Simulation summary

Fe14AlSn [Cmmm], -2% biaxial strain in the (010) plane
functional: GGA-PBEsol
net spin moment: 1.75 Bohr magnetons per atom